Computed values

r²SCAN+rVV10 run on Mg3ZnPo4 (P-43m) finished: electrons per atom (filled shells, Zn 3d) = 10, band centre from the valence band top (filled shells, Zn 3d) = -6.57 eV, electrons per atom (filled shells, Po 6p) = 5.2, band centre from the valence band top (filled shells, Po 6p) = -1.64 eV
DFT-r2SCAN run on sodium ruthenium oxide (NaRuO2) (C2/m) finished: electrons per atom (filled shells, Ru 4d) = 6.4, band centre from the Fermi level (filled shells, Ru 4d) = -2.69 eV, electrons per atom (filled shells, O 2p) = 5.0, band centre from the Fermi level (filled shells, O 2p) = -5.26 eV
r²SCAN+rVV10 run on C34H22N2S6 (P-1) finished: electrons per atom (filled shells, C 2p) = 2.7, band centre from the valence band top (filled shells, C 2p) = -5.35 eV, electrons per atom (filled shells, H 1s) = 0.7, band centre from the valence band top (filled shells, H 1s) = -5.86 eV, electrons per atom (filled shells, N 2p) = 2.9, band centre from the valence band top (filled shells, N 2p) = -6.74 eV
DFT-r2SCAN run on La2PdCuAs2O2 (P-4m2) finished: electrons per atom (filled shells, O 2p) = 4.7, band centre from the Fermi level (filled shells, O 2p) = -3.84 eV
r²SCAN+rVV10 run on cesium neptunium plutonium telluride (Cs2Np2PuTe6) (C2/m) finished: electrons per atom (filled shells, Cs 5p) = 6.0, band centre from the Fermi level (filled shells, Cs 5p) = -8.97 eV, electrons per atom (filled shells, Np 6d) = 2.1, electrons per atom (filled shells, Np 5f) = 4.1, band centre from the Fermi level (filled shells, Np 5f) = -0.84 eV, electrons per atom (filled shells, Pu 6d) = 2.3
r²SCAN+rVV10 run on Tl2Hg3S4 (C2/c) finished: electrons per atom (filled shells, Tl 6s) = 1.8, band centre from the valence band top (filled shells, Tl 6s) = -4.09 eV, electrons per atom (filled shells, Tl 6p) = 1.2, electrons per atom (filled shells, Hg 5d) = 9.9, band centre from the valence band top (filled shells, Hg 5d) = -6.46 eV, electrons per atom (filled shells, S 3p) = 4.8
r²SCAN+rVV10 run on La4GeSb2 (I-42d) finished: electrons per atom (filled shells, Ge 4p) = 3.0, band centre from the Fermi level (filled shells, Ge 4p) = -1.59 eV, electrons per atom (filled shells, Sb 5s) = 1.5, band centre from the Fermi level (filled shells, Sb 5s) = -9.29 eV, electrons per atom (filled shells, Sb 5p) = 3.6, band centre from the Fermi level (filled shells, Sb 5p) = -2.56 eV
DFT-r2SCAN run on intermetallic LaMgIn2 (Fm-3m) finished: electrons per atom (filled shells, La 5d) = 2.5, band centre from the Fermi level (filled shells, La 5d) = -2.64 eV, electrons per atom (filled shells, La 4f) = 0.2, band centre from the Fermi level (filled shells, La 4f) = -0.92 eV, electrons per atom (filled shells, In 5s) = 1.3, band centre from the Fermi level (filled shells, In 5s) = -5.54 eV
DFT-r2SCAN run on calcium zirconium nitride (Ca7ZrN6) (Ibam) finished: electrons per atom (filled shells, Zr 4d) = 2.6, band centre from the valence band top (filled shells, Zr 4d) = -1.97 eV, electrons per atom (filled shells, N 2p) = 4.7, band centre from the valence band top (filled shells, N 2p) = -0.99 eV
DFT-r2SCAN run on RhPTe (Pca21) finished: electrons per atom (filled shells, Te 5p) = 4.0, band centre from the valence band top (filled shells, Te 5p) = -3.75 eV
r²SCAN+rVV10 run on CuAu-ordered InAlAs2 (P-4m2) finished: electrons per atom (filled shells, As 4p) = 3.8, band centre from the valence band top (filled shells, As 4p) = -2.64 eV
DFT-r2SCAN run on dysprosium iron gallium sulfide (Dy3FeGaS7) (P63) finished: electrons per atom (filled shells, Dy 5d) = 1.8, electrons per atom (filled shells, Fe 3d) = 6.4, band centre from the valence band top (filled shells, Fe 3d) = -3.24 eV, electrons per atom (filled shells, Ga 4s) = 0.9, band centre from the valence band top (filled shells, Ga 4s) = -8.70 eV, electrons per atom (filled shells, Ga 4p) = 1.7
r²SCAN+U run on BaMnPuO6 (P-31c) finished: electrons per atom (filled shells, Ba 5p) = 5.9, band centre from the valence band top (filled shells, Ba 5p) = -10.69 eV, electrons per atom (filled shells, Mn 3d) = 4.8, band centre from the valence band top (filled shells, Mn 3d) = -4.02 eV, electrons per atom (filled shells, Pu 6d) = 1.5, band centre from the valence band top (filled shells, Pu 6d) = -3.73 eV
DFT-r2SCAN run on intermetallic Hf5VRu4 (P4/mmm) finished: electrons per atom (filled shells, Hf 5d) = 2.9, band centre from the Fermi level (filled shells, Hf 5d) = -2.89 eV, electrons per atom (filled shells, V 3d) = 3.8, band centre from the Fermi level (filled shells, V 3d) = -1.87 eV, electrons per atom (filled shells, Ru 4d) = 7.4, band centre from the Fermi level (filled shells, Ru 4d) = -2.93 eV
DFT-r2SCAN run on Mn3Te2Se2 (C2/m) finished: electrons per atom (filled shells, Se 4p) = 4.8, band centre from the Fermi level (filled shells, Se 4p) = -3.16 eV
r²SCAN+rVV10 run on mercury ruthenium bromide (HgRuBr6) (C2/m) finished: electrons per atom (filled shells, Hg 5d) = 10, band centre from the valence band top (filled shells, Hg 5d) = -6.03 eV, electrons per atom (filled shells, Ru 4d) = 6.5, band centre from the valence band top (filled shells, Ru 4d) = -2.84 eV, electrons per atom (filled shells, Br 4p) = 5.3, band centre from the valence band top (filled shells, Br 4p) = -2.14 eV
DFT-r2SCAN run on Zn9In3Ga2 (Immm) finished: electrons per atom (filled shells, Ga 4s) = 1.6, band centre from the Fermi level (filled shells, Ga 4s) = -6.27 eV, electrons per atom (filled shells, Ga 4p) = 2.9, band centre from the Fermi level (filled shells, Ga 4p) = -3.71 eV
DFT-r2SCAN run on intermetallic La2Zr3Zn2 (R3m) finished: electrons per atom (filled shells, Zn 3d) = 9.9, band centre from the Fermi level (filled shells, Zn 3d) = -7.18 eV
r²SCAN+rVV10 run on Pb2Bi2Te5 (P-3m1) finished: electrons per atom (filled shells, Te 5s) = 1.8, band centre from the Fermi level (filled shells, Te 5s) = -11.33 eV, electrons per atom (filled shells, Te 5p) = 4.3, band centre from the Fermi level (filled shells, Te 5p) = -2.85 eV
r²SCAN+rVV10 run on C16H8Br6IS12 (P-1) finished: electrons per atom (filled shells, C 2p) = 3.0, electrons per atom (filled shells, H 1s) = 0.6, band centre from the Fermi level (filled shells, H 1s) = -6.46 eV, electrons per atom (filled shells, S 3p) = 3.9, band centre from the Fermi level (filled shells, S 3p) = -5.16 eV, electrons per atom (filled shells, I 5p) = 4.9
r²SCAN+rVV10 run on C6H6Cl5NZr (P21/c) finished: electrons per atom (filled shells, C 2p) = 2.8, band centre from the valence band top (filled shells, C 2p) = -4.55 eV, electrons per atom (filled shells, Cl 3p) = 5.3, band centre from the valence band top (filled shells, Cl 3p) = -2.86 eV
r²SCAN+rVV10 run on C16H15NO3 (P-1) finished: electrons per atom (filled shells, C 2p) = 2.7, band centre from the valence band top (filled shells, C 2p) = -5.49 eV, electrons per atom (filled shells, H 1s) = 0.7, band centre from the valence band top (filled shells, H 1s) = -5.99 eV, electrons per atom (filled shells, O 2p) = 4.3, band centre from the valence band top (filled shells, O 2p) = -4.96 eV
r²SCAN+U run on strontium manganese titanium oxide (Sr3MnTiO7) (I4mm) finished: electrons per atom (filled shells, Mn 3d) = 4.8, band centre from the valence band top (filled shells, Mn 3d) = -4.06 eV, electrons per atom (filled shells, Ti 3d) = 1.9, band centre from the valence band top (filled shells, Ti 3d) = -3.24 eV, electrons per atom (filled shells, O 2p) = 5.1, band centre from the valence band top (filled shells, O 2p) = -2.05 eV
r²SCAN+rVV10 run on CdSnGeBr6 (P-31c) finished: electrons per atom (filled shells, Cd 4d) = 10, band centre from the valence band top (filled shells, Cd 4d) = -8.53 eV, electrons per atom (filled shells, Sn 5s) = 1.9, band centre from the valence band top (filled shells, Sn 5s) = -5.55 eV, electrons per atom (filled shells, Sn 5p) = 1.4, electrons per atom (filled shells, Ge 4s) = 2.0